crystal & symmetry & system & theory & result \\
\hline
ordered W₀.₅Mo₁.₅N & C2/m & - & PBEsol & density of states within about 0.4 eV of the Fermi level 0.565 states/eV per atom \\
Sb₃AsSe₃ & R3m & uniaxial [11̄00] strain of -1.2% & PBE+D3 & calculated smallest direct gap 1.027 eV \\
MgSnSSe & R3m & - & LDA & bulk modulus 67 GPa \\
δ-MoN & P6₃mc & -3.6% (0001) biaxial strain, out-of-plane dimension fixed & PBE & density of states within about 0.4 eV of the Fermi level 0.426 states/eV per atom; energy relative to the unstrained cell 66.62 meV/atom; mean in-plane stress, positive in tension -31.20 GPa \\
BaSrTi2O6 & P4/mmm & +2.4% uniaxial strain along [100] & r2SCAN & lattice constant c 3.922 Å; density 5.534 g/cm³; mean distance to the nearest neighbour 2.139 Å; shortest distance from Ba to its first shell of neighbours 2.784 Å; longest distance from Ba to its first shell of neighbours 2.862 Å; mean transverse strain -0.514 % \\
ordered Sn₀.₂₅Ge₀.₇₅Se & Pm & - & LAK & hole mass (harmonic mean over directions) 0.352 m_e \\
ordered Hg₀.₅Zn₀.₅S & P6₃mc & under 3 GPa & r2SCAN & volume 22 Å³ per atom \\
hafnium nickel silicide Hf₃Ni₂Si₃ & Cmcm & - & PBE & longest distance from Si to its first shell of neighbours 2.906 Å \\